- SnGeCr4Si2Se12, nanosheet: DFT (LDA) (remark: doubtful) conduction band minimum below the vacuum level 5.02 eV
- rock-salt magnesium oxide, (110) slab, 9.0 Å film: DFT-PBEsol conduction band minimum below the vacuum level 2.68 eV [lab value: MgO (Fm-3m): electron affinity 0.85 eV]
- BiSnSbS4, neutral S vacancy (VS) (next to 3 Bi) in a sheet, 28-atom cell: PBE0@PBE (remark: doubtful) conduction band minimum below the vacuum level 4.67 eV
- monoclinic yttrium tantalate (YTaO4) (P2_1/c), (001) slab, 3.8 Å film: DFT-PBE conduction band minimum below the vacuum level 2.17 eV
- trigonal ScGe2SbS5 (P3m1), nanosheet, 1 layer: PBEsol0 (remark: doubtful) conduction band minimum below the vacuum level 4.05 eV
- antimony trisulfide (Sb2S3), nanosheet: PBE0@PBE conduction band minimum below the vacuum level 3.76 eV
- InGaN2 (P3m1), (11-20) surface, 5.0 Å film: DFT-PBEsol conduction band minimum below the vacuum level 4.71 eV
- trigonal potassium aluminum molybdate (KAlMo2O8) (P-3m1), (10-10) slab, 9.7 Å film: HSE06@PBE conduction band minimum below the vacuum level 5.42 eV
- α-quartz silica (P3_121), (0001) slab, 7.4 Å film: HSE06@PBE conduction band minimum below the vacuum level 4.53 eV [lab value: SiO2 (phase not stated): electron affinity 0.9 eV]
- 2H beta-gallium selenide, nanosheet, 2 layers: HSE06@PBE conduction band minimum below the vacuum level 3.60 eV [lab value: GaSe (phase not stated): electron affinity 3.35 eV]
- rhombohedral antimony telluride (Sb2Te3) (R-3m), nanosheet, 2 layers: PBE+D3(BJ) conduction band minimum below the vacuum level 4.23 eV
- rock-salt zinc oxide (Fm-3m), (001) slab, 8.5 Å film: DFT-PBEsol conduction band minimum below the vacuum level 4.44 eV [lab value: ZnO (P63mc): electron affinity 4.4 eV (approximate value)]
- wurtzite GaAs (P63mc), (11-20) surface, 10.1 Å film: DFT-r2SCAN conduction band minimum below the vacuum level 3.90 eV [lab value: GaAs (cubic, F-43m): electron affinity 4.07 eV]
- tetragonal PNbS4 (I-4), (100) slab, 8.4 Å film: DFT-PBEsol (remark: doubtful: the cells may differ in a second way, such as a distortion that only some of them made, so their differences needn't come from the stated change) conduction band minimum below the vacuum level 5.34 eV
- monoclinic TiZrHf2S8 (P2/m), nanosheet, 1 layer: vdW-DF-C09 conduction band minimum below the vacuum level 5.55 eV
- trigonal GeSi2 (P-3m1), (11-20) slab, 7.8 Å film, hydrogen-capped: HSE06@PBE conduction band minimum below the vacuum level 3.21 eV
- epsilon-gallium telluride, nanosheet, 2 layers: HSE06@PBE (remark: doubtful) conduction band minimum below the vacuum level 3.73 eV
- scheelite lutetium orthovanadate, (001) slab, 11.0 Å film: DFT-r2SCAN conduction band minimum below the vacuum level 4.85 eV
- rhombohedral SnPbSTe (R3m), (11-20) slab, 4.3 Å film: DFT-HSE06 conduction band minimum below the vacuum level 3.22 eV
- rhombohedral gallium(II) sulfide (GaS) (R-3m), nanosheet, 1 layer: PBE+D3 conduction band minimum below the vacuum level 3.85 eV
- rhombohedral BiSnSbTe4 (R3m), nanosheet, 2 layers: PBE+rVV10L (remark: doubtful) conduction band minimum below the vacuum level 4.34 eV
- 1T-platinum diselenide (P-3m1), nanosheet, 1 layer: DFT (LDA) conduction band minimum below the vacuum level 4.57 eV
- Ca2NF (R-3m), (11-20) surface, 7.1 Å film: PBE+D3 conduction band minimum below the vacuum level 1.87 eV
- rhombohedral Bi2SSeTe (R3m), nanosheet, 1 layer: PBE+D3(BJ) (remark: doubtful) conduction band minimum below the vacuum level 4.91 eV